Simulation summary

orthorhombic Sr$_{2}$Mn$_{2}$O$_{5}$ (110) (Pbam), MnO-terminated, with Sr beneath, from the bulk band edges; HSE; ionization potential (IP) 5.00 eV
rutile germanium oxide, N–N complex (N$_\text{O}$–N$_\text{O}$); HSE; metastable E(2+/+) - E$_{VBM}$ 1.63 eV; metastable E$_{CBM}$ - E(2+/+) 2.11 eV; metastable E(+/0) - E$_{VBM}$ 1.27 eV; metastable E$_{CBM}$ - E(+/0) 2.47 eV
rhombohedral tricalcium tungstate (Ca$_{3}$WO$_{6}$) (R-3), Cl on the O site (Cl$_\text{O}$), Wyckoff position 18f (0.03, 0.19, 0.4); HSE (remark: further charges may be stable); E(+/0) - E$_{VBM}$ 4.10 eV; E$_{CBM}$ - E(+/0) 0.77 eV
orthorhombic Y$_{3}$Au (100) (Pnma), Y-terminated, with Au beneath; r²SCAN; half the trace of the surface stress tensor (tensile positive) 1.1 N/m
monoclinic Ag$_{2}$CdSnSeS$_{3}$ (Cm); r2SCAN+rVV10; E$_{form}$ -0.42 eV/atom
tetragonal phosphorus(V) fluoride (PF$_{5}$) (I4/m), (100) slab, terminated by a half-occupied layer of F, with F beneath, from the bulk band edges; r2SCAN+rVV10; ionization potential (IP) 10.55 eV
monoclinic strontium monoaluminate (SrAl$_{2}$O$_{4}$) (P2$_{1}$), Li on the Sr site (Li$_\text{Sr}$), Wyckoff position 2a at (0.2, 0, 0.03), chemical potentials most favourable to the defect; r2SCAN with HSE06 band edges (remark: further charges may be stable); defect formation energy E^f for a mid-gap Fermi level 1.10 eV
α-strontium metasilicate (10-1) (C2/c), O-terminated, with Sr beneath; r²SCAN; outward shift δz of outer O atoms with respect to mid-slab -0.11 Å
monoclinic tritin octafluoride (Sn$_{3}$F$_{8}$) (P2$_{1}$/c), O on the F site (O$_\text{F}$), Wyckoff 4e, x = 0.31, y = 0.04, z = 0.14; r2SCAN+rVV10 with HSE06 band edges; zero-phonon line energy E$_{ZPL}$ for capture of an electron by the defect with charge 0 2.58 eV; d$_{FC}$ (electron capture, initial charge state 0) 1.34 eV; mean phonon energy E$_{ph}$ for capture of an electron by the 0 charge state 48 meV; lower bound on the electron–phonon coupling strength (Huang–Rhys S) for electron capture at defect charge 0 28.2; classical nonradiative multiphonon (NMP) barrier for electron capture in charge state 0 0.29 eV; photoluminescence peak energy for radiative recombination of a conduction-band electron with the defect in charge state 0 1.24 eV
NbRhGe (F-43m), N on Ge's site; HSE; E(+/-) - E$_{VBM}$ 0.94 eV; E$_{CBM}$ - E(+/-) 0.40 eV; E(-/2-) - E$_{VBM}$ 1.02 eV; E$_{CBM}$ - E(-/2-) 0.32 eV; E(2-/3-) - E$_{VBM}$ 1.11 eV; E$_{CBM}$ - E(2-/3-) 0.24 eV
monoclinic SrPdPtBi$_{2}$ (100) (P2$_{1}$/m), Bi-terminated, with SrPdBi beneath; r2SCAN+rVV10; outward shift δz of outer Bi atoms with respect to mid-slab 0.03 Å
trigonal ordered AgIn$_{0.5}$Al$_{0.5}$O$_{2}$ (P-3m1), Al vacancy (V$_\text{Al}$); r2SCAN with HSE06 band edges (remark: further charges may be stable); E(+/-) - E$_{VBM}$ 0.40 eV; E$_{CBM}$ - E(+/-) 1.64 eV; E(2-/3-) - E$_{VBM}$ 1.40 eV; E$_{CBM}$ - E(2-/3-) 0.65 eV